DFT results

At the HSE06 level, C on N's site next to Ge on Al's site in wurtzite AlN (space group P63mc) (charge -1, spin 1/2, about Cs symmetry, nucleus: N with 3 Al at 1.85 to 1.87 Å and 1 Ge at 2.02 Å, 2.02 Å from the atom with the most spin, mean of 2 alike) (remark: this charge is never the stable one) shows an isotropic ¹⁴N hfcc of 70.3 MHz, an axial part b of the ¹⁴N hyperfine interaction (A∥ = a_iso + 2b) of 6.10 MHz, a quadrupolar coupling constant CQ for nitrogen-14 of 1.20 MHz, an EFG asymmetry parameter η of 0.44, a Voronoi spin population of the atom of 0.141 electrons and a s-orbital spin population in the atom's PAW sphere of 0.023 electrons.

At the HSE06 level, Zn on B's site in BN (space group F-43m) (charge +1, spin 1, about C3v symmetry, nucleus: N with 4 B at 1.56 to 1.57 Å, 2.39 Å from the atom with the most spin, mean of 6 alike) shows an isotropic ¹⁴N hfcc of 2.02 MHz, an axial part b of the ¹⁴N hyperfine interaction (A∥ = a_iso + 2b) of 1.67 MHz, a quadrupolar coupling constant CQ for nitrogen-14 of 0.36 MHz, an EFG asymmetry parameter η of 0.05, a Voronoi spin population of the atom of 0.053 electrons and a s-orbital spin population in the atom's PAW sphere of 0.002 electrons.

According to HSE06, the complex formed by Ga-site Li and Ga-site Si (Li(Ga)–Si(Ga)) in GaN (charge 0, spin 1/2, about Cs symmetry, nucleus: N with 4 Ga at 1.95 to 1.96 Å, 2.99 Å from the atom with the most spin, mean of 2 alike) has an isotropic ¹⁴N hfcc of 4.16 MHz, an axial part b of the ¹⁴N hyperfine interaction (A∥ = a_iso + 2b) of 2.49 MHz, a quadrupolar coupling constant CQ for nitrogen-14 of 0.21 MHz, an EFG asymmetry parameter η of 0.29, a Voronoi spin population of the atom of 0.043 electrons and a s-orbital spin population in the atom's PAW sphere of 0.002 electrons.